Simulation summary

Compound & Space group & System & Method & Remark & Result \\
\hline
amorphous indium gallium zinc oxide with an atomic ratio of In:Ga:Zn = 3:1:1 & - & In atom (bonded to 6 O at 2.09 to 2.54 Å), defect-free quenched configuration #3 & r2SCAN with semicore states & such values missed their lab check, which had only other elements; a learned potential made the glass & ¹¹⁵In quadrupolar coupling constant C_Q -236 MHz \\
gaseous Mo(CO)2(NO)⁻ & - & singlet, anion of: dicarbonyl(nitrosyl)molybdenum & PBE0-D3(BJ)//ωB97X-D3(BJ) & - & singlet-to-triplet electronic energy change 0.16 eV \\
(101)-oriented alpha-cristobalite SiO2 with a surface concentration of 4.9 NH2/nm2 & - & reaction N-H* + ZrCl4 → N-ZrCl3* + HCl (first ligand exchange), 1.63 nm² surface cell & r2SCAN+rVV10 & the surface is metastable, as it has a lower form & d_Zr–N (newly formed bond, final state) 2.08 Å \\
the aqueous cleavage of the Si-O bond of SiH-O at a corner of the cage Si4O6, whose other corners bear H (a cluster model of hydrogen silsesquioxane) by HF with H3O⁺ & - & 3 further explicit waters, etchant at 1 mol/L, its parts already together, associative path & PBE0-D3(BJ)/SMD//B3LYP-D4 & this method missed its lab check; in ωB97M-V/SMD it lies below a neighboring minimum, so is no barrier from that side & ΔG(TS2, Si–O cleavage + 2 H transfers) vs. separated reactants at 25 °C 32.8 kJ/mol \\
h-boron nitride & - & O incorporated on the N sublattice, at the measured lattice, charge 0, spin 1/2, about Cs symmetry, nucleus: N with 3 B at 1.44 to 1.45 Å, 3.7 Å from the atom with the most spin & PBEsol on HSE06 geometries & - & ¹⁴N isotropic hyperfine coupling constant 0.76 MHz; b(¹⁴N) in A∥ = a + 2b 0.09 MHz; ¹⁴N NQCC 0.12 MHz; spin density integrated over the atom's Voronoi cell 0.001 electrons \\
Lu/Nb co-doped tetragonal HfO2 (P42/nmc) with 6.25% Lu and 6.25% Nb on the cation sites & - & fully relaxed, single Hf28Lu2Nb2O64 SQS & r2SCAN+rVV10 & the tetragonal cell is distorted, and is tetragonal only on average; the cell is held, and may deform if free & effective phonon frequency of the polar modes 187 cm^-1 \\
H-transfer step from adsorbed CH3C(CH)(CH3)NH2 to the Ir(111) surface, CH3C(CH)(CH3)NH2* → CH3C(C)(CH3)NH2* + H* & - & - & RPBE//rev-vdW-DF2 & - & reaction barrier measured from the adsorbed reactant 0.55 eV \\
SiCl3⁻ formation via Si atom loss upon electron attachment to gas-phase Si(SiCl3) & - & - & ωB97M-V//ωB97X-D3(BJ) & not checked against measurements & thermochemical reaction threshold ΔE(0 K) -0.22 eV \\
B20 ruthenium monosilicide & - & O in an interstitial position, μi = μi(pure element) for every species & r2SCAN with HSE06 band edges & an unsure finite-size correction; a lower state may be missing; not checked against measurements & formation energy for EF in the middle of the band gap 0.81 eV; favored charge state for the Fermi level at the gap center 0.00 e \\
beta-silicon nitride & P63/m, No. 176 & native N interstitial, net magnetization 1 μB (q = 0), 0 μB (q = -1), metastable geometry for q = -1 & DD-r2SCAN & - & mass-weighted displacement ΔQ between charge states 0 and -1 1.06 amu^½ Å; largest atomic displacement between the 0 and -1 charge states 0.13 Å \\
gas-phase reaction Rh(MeCp)(CO)2 + H2 → RhH(CO)2 + MeCpH & - & - & transition-state theory on ωB97M(2)//PBE0-D3(BJ) & not checked against measurements; the saddle lies below the separated products; oxidative addition wasn't searched & log10 of the pseudo-first-order rate coefficient (s⁻¹) at 200 °C under 100 Pa of the co-reactant -14.2; log10 of the pseudo-first-order rate coefficient (s⁻¹) at 300 °C under 100 Pa of the co-reactant -11.0; log10 of the pseudo-first-order rate coefficient (s⁻¹) at 400 °C under 100 Pa of the co-reactant -8.8 \\
a-HfO2 with an OH site density of 6.7 sites/nm² & - & reaction O-H* + SiMe(NMe2)3 → O-SiMe(NMe2)2* + HNMe2 (SiMe(NMe2)3 = tris(dimethylamino)(methyl)silane), supercell area 1.19 nm², p_gas = 10 Pa & transition-state theory on ωB97M-V//r2SCAN+rVV10 & r2SCAN+rVV10 missed its lab check on sticking probabilities; one patch of a glass that a learned potential made & Arrhenius activation energy at 250 °C, relative to the adsorbed state 1.08 eV; common logarithm of the forward reaction rate coefficient (per second, from the adsorbed state) at 250 °C 1.1; log10 of the reverse rate constant in s⁻¹ at 250 °C -3.9; log10 of the reactive uptake coefficient at 250 °C -7.8 \\
atomic Cl adsorbed on chlorinated α-Al2O3(0001), with 5.1 terminal Cl and 5.1 bridging OH per nm² & - & coverage of 0.73 × 10¹⁴ cm⁻² & r2SCAN+rVV10 & - & Q_Bader(adsorbate), net -0.27 e; VL shift upon adsorption -0.15 eV; unsigned net spin moment of the adsorbate by Hirshfeld population analysis 0.57 μ_B \\
gaseous Ir(hfac)(CO) & - & name: carbonyl(hexafluoroacetylacetonato)iridium & ωB97X-D3(BJ) & - & net Hirshfeld charge on the Ir atom 0.16 e; Hirshfeld charge on the hexafluoroacetylacetonato ligand -0.15 e; net Hirshfeld charge on coordinated CO -0.01 e \\
amorphous InGaZnO4 of low density (5.53 g/cm³) & - & Zn atom (bonded to 4 O; 3.56 Å from the defect) at interstitial H (charge +1; as a hydroxyl; nearest metals In at 2.6 Å, Zn at 2.7 Å, In at 2.8 Å, Ga at 3.0 Å and In at 3.1 Å) & HSE06 on r2SCAN geometries & such values missed their lab check; a learned potential made the glass & ⁶⁷Zn quadrupole coupling constant (C_Q) -28.7 MHz \\
polar Pca2₁ phase of HfO2 with 3.12 cat.% Sr and compensating vacancies on 1.56% of O sites & - & polar-phase (111) in-plane lattice, ε∥ = 0%, this phase in its lowest-energy epitaxial orientation, single quasirandom Hf31SrO63 supercell & r2SCAN+rVV10 & - & mean Bader net atomic charge on strontium 1.59 e; mean Bader net atomic charge on hafnium 2.73 e; mean Bader net atomic charge on oxygen -1.37 e \\
near-interfacial V_O in an amorphous Al2O3/SiO2 bilayer, both layers amorphous & - & 2.1 Å from interface 2 in a-Al2O3, coordinated by 3 Al & TASK & one site in one model; a metastable level in HSE06; the same calculation in HSE06 missed its lab check & (0/-1) charge transition level above the a-Al2O3 VBM 4.64 eV; (-1/-2) charge transition level above the a-Al2O3 VBM 4.72 eV \\
the aqueous cleavage of the Si-N bond of Si(NHSiH3)3-NH2 (a cluster model of silicon nitride) by H2SO4 & - & 3 further explicit waters, etchant at 1 mol/L, its parts already together, associative path & r2SCAN-D4/SMD//B3LYP-D4 & this method missed its lab check; in ωB97M-V/SMD it lies below a neighboring minimum, so is no barrier from that side & activation free energy ΔG‡ from the isolated reactants to TS1 at 25 °C (H transfer with formation of the Si-O bond) -7.2 kJ/mol \\
beta-gallia & C2/m, No. 12 & P incorporated on the O sublattice, three-coordinate oxygen site (two Ga_tet neighbors), defect charge +1, P relaxed off-center, electron–phonon scattering not included, isotropic average & PBEsol (partly with r2SCAN force constants) + T-matrix and Boltzmann transport & the same calculation in r2SCAN missed its lab check on dopants that give free carriers; the defect's scattering is probably a little low & lattice thermal conductivity (LTC) with 1 × 10^17 defects/cm^3 at room temperature 17.0 W/m·K; phonon thermal conductivity at room temperature and a defect density of 1 × 10¹⁸ cm⁻³ 16.9 W/m·K; lattice thermal conductivity at room temperature for a defect concentration of 1 × 10¹⁹ cm⁻³ 16.4 W/m·K; kph (300 K, defect conc. 1e20 cm⁻³) 13.5 W/m·K; lattice thermal conductivity (LTC) with 1 × 10^21 defects/cm^3 at room temperature 7.87 W/m·K \\
zinc-blende GaAs & F-43m & interstitial As, charge 0, spin 1/2, about Cs symmetry, nucleus: Ga with 5 As at 2.44 to 2.72 Å, 2.72 Å from the atom with the most spin, mean of 2 alike & HSE06 & - & spin density integrated over the atom's Voronoi cell 0.012 electrons; spin-up minus spin-down s occupation in the atom's PAW sphere -0.006 electrons; spin-up minus spin-down p occupation in the atom's PAW sphere -0.016 electrons; integrated d spin density inside the atomic PAW sphere 0.022 electrons \\
reactant complex of the gas-phase ligand exchange ScCp2Cl + BH3 → ScHCp2 + BH2Cl & - & singlet state & ωB97X-D3(BJ) & - & d(Sc–Cl) for the bond broken by the reaction 2.35 Å; Mayer bond index of the Sc-Cl bond that the reaction cleaves 1.05; d(B–H) for the bond broken by the reaction 1.25 Å; Mayer bond index of the B-H bond that the reaction cleaves 0.65; d(Sc–H) for the bond formed by the reaction 1.95 Å; Mayer bond order (MBO) of the Sc–H bond created during the reaction 0.32 \\
rutile stannic oxide & P42/mnm, No. 136 & In incorporated on the Sn sublattice, μi = μi(pure element) for every species & r2SCAN with HSE06 band edges & not checked against measurements & formation energy for EF in the middle of the band gap 1.97 eV; favored charge state for the Fermi level at the gap center -1 e \\
F⁻ production by DEA to gas-phase W(CF3)F5 with W(CF3)F4 as the neutral fragment & - & - & B2GP-PLYP-D3(BJ)//ωB97X-D3(BJ) & not checked against measurements & thermochemical reaction threshold ΔE(0 K) 1.06 eV \\
silicon (Si) & - & complex of Li in an interstitial position and O in an interstitial position, charge +1, Cs symmetry, local vibrational mode: the 3rd highest of 4, mainly a stretch of O-Li & r²SCAN & - & ν_harm 565 cm^-1; ω_harm (64-site cell, 1 k-point) 573 cm^-1; harmonic vibrational frequency with ¹⁸O substituted for ¹⁶O at the defect O atom 558 cm^-1 \\